Q: What does RPBE give for the (100) facet of HfS$_{4}$Sn (space group No. 4) (film 12.4 angstroms in thickness)?
A: The electron affinity is 5.7 eV.

Task: estimate the HSE06@PBE result for the (10$\bar{1}$0) facet of CsICl$_{2}$ (cesium dichloroiodate) (space group No. 166) (film 5.4 angstroms in thickness).
Answer: electron affinity 3.4 eV